First-principles data

According to PET-OMat-S (machine-learned potential), tetragonal Al$_2$Ta$_5$W (P-4m2) has a G$_H$ of 68.15 GPa, a Young's modulus (Voigt–Reuss–Hill average) of 182.5 GPa, an elastic stiffness constant C$_{11}$ of 281.8 GPa, an elastic stiffness constant C$_{12}$ of 157.9 GPa, an elastic stiffness constant C$_{13}$ of 128.5 GPa and an elastic stiffness constant C$_{33}$ of 310.8 GPa.

At the PET-OMat-S (machine-learned potential) level, tetragonal PbFe$_7$ (I4/mmm) shows a G$_H$ of 54.55 GPa, a Young's modulus (Voigt–Reuss–Hill average) of 142.2 GPa, an elastic stiffness constant C$_{11}$ of 199.2 GPa, an elastic stiffness constant C$_{12}$ of 56.96 GPa, an elastic stiffness constant C$_{13}$ of 104.4 GPa and an elastic stiffness constant C$_{33}$ of 152.2 GPa.

At the PET-OMat-S (machine-learned potential) level, trigonal MoBaAsO$_6$ (P-31c) shows a G$_H$ of 36.66 GPa, a Young's modulus (Voigt–Reuss–Hill average) of 97.45 GPa, a frequency of the highest optical mode at Γ in the computed cell of 701.2 cm^-1, a ΔE relative to the P312 configuration of -0.069 meV per atom, a ν$_H$ of 0.329 and a longitudinal acoustic velocity (polycrystalline average) of 5.405 km/s.

According to SevenNet-0 (machine-learned potential), triclinic GaAgSO (P1) (P1 configuration, 60% heteroatomic pairs) has a G$_H$ of 15.39 GPa, a Young's modulus (Voigt–Reuss–Hill average) of 42.13 GPa, a frequency of the highest optical mode at Γ in the computed cell of 651.1 cm^-1, a ν$_H$ of 0.369, a longitudinal acoustic velocity (polycrystalline average) of 3.739 km/s and a speed of sound (shear waves, polycrystal) of 1.705 km/s.

At the SevenNet-l3i5 (machine-learned potential) level, rhombohedral Ga$_4$IrRu$_3$ (R-3m) shows a G$_H$ of 35.63 GPa, a Young's modulus (Voigt–Reuss–Hill average) of 101.0 GPa, an elastic stiffness constant C$_{11}$ of 251.6 GPa, an elastic stiffness constant C$_{12}$ of 182.2 GPa, an elastic stiffness constant C$_{13}$ of 181.8 GPa and an elastic stiffness constant C$_{33}$ of 244.6 GPa.

At the SevenNet-0 (machine-learned potential) level, cubic AlCoCuMn (F-43m) shows a G$_H$ of 29.14 GPa, a Young's modulus (Voigt–Reuss–Hill average) of 80.98 GPa, an elastic stiffness constant C$_{11}$ of 140.5 GPa, an elastic stiffness constant C$_{12}$ of 112.6 GPa, an elastic stiffness constant C$_{44}$ of 47.54 GPa and a ν$_H$ of 0.389.

At the SevenNet-l3i5 (machine-learned potential) level, tetragonal ZnHf (P4/nmm) (remark: doubtful: it relaxed to a cell whose proportions differ from the given one's by over 8%) shows a G$_H$ of 26.51 GPa, a Young's modulus (Voigt–Reuss–Hill average) of 73.29 GPa, an elastic stiffness constant C$_{11}$ of 129.1 GPa, an elastic stiffness constant C$_{12}$ of 87.89 GPa, an elastic stiffness constant C$_{13}$ of 98.20 GPa and an elastic stiffness constant C$_{33}$ of 108.9 GPa.

According to PET-OMat-S (machine-learned potential), orthorhombic AlHf$_2$Si$_2$ (Immm) has a G$_H$ of 69.85 GPa, a Young's modulus (Voigt–Reuss–Hill average) of 179.4 GPa, a ν$_H$ of 0.284, a longitudinal acoustic velocity (polycrystalline average) of 5.169 km/s, a speed of sound (shear waves, polycrystal) of 2.838 km/s and an elastic-constant Debye temperature T$_D$ of 367.4 K.

At the r2SCAN level, trigonal TlSrO$_6$I (P312) shows a G$_H$ of 35.54 GPa, a Young's modulus (Voigt–Reuss–Hill average) of 93.58 GPa, an elastic stiffness constant C$_{11}$ of 178.3 GPa, an elastic stiffness constant C$_{12}$ of 105.5 GPa, an elastic stiffness constant C$_{13}$ of 48.61 GPa and an elastic stiffness constant C$_{33}$ of 87.03 GPa.

According to SevenNet-l3i5 (machine-learned potential), orthorhombic In$_2$RhCa (Cmcm) has a G$_H$ of 15.12 GPa, a Young's modulus (Voigt–Reuss–Hill average) of 42.13 GPa, a ν$_H$ of 0.393, a longitudinal acoustic velocity (polycrystalline average) of 3.560 km/s, a speed of sound (shear waves, polycrystal) of 1.494 km/s and an elastic-constant Debye temperature T$_D$ of 177.3 K.

At the PET-MAD-S 1.6 (machine-learned potential) level, Cs2NbCl4I2 (I4/mmm) shows a G$_H$ of 6.75 GPa, a Young's modulus (Voigt–Reuss–Hill average) of 16.96 GPa, an elastic stiffness constant C$_{11}$ of 23.07 GPa, an elastic stiffness constant C$_{12}$ of 6.40 GPa, an elastic stiffness constant C$_{13}$ of 8.25 GPa and an elastic stiffness constant C$_{33}$ of 14.55 GPa.

At the PET-OMat-S (machine-learned potential) level, cubic FeCr$_3$ (Pm-3n) shows a G$_H$ of 108.6 GPa, a Young's modulus (Voigt–Reuss–Hill average) of 280.6 GPa, an elastic stiffness constant C$_{11}$ of 422.1 GPa, an elastic stiffness constant C$_{12}$ of 125.2 GPa, an elastic stiffness constant C$_{44}$ of 87.97 GPa and a ν$_H$ of 0.291.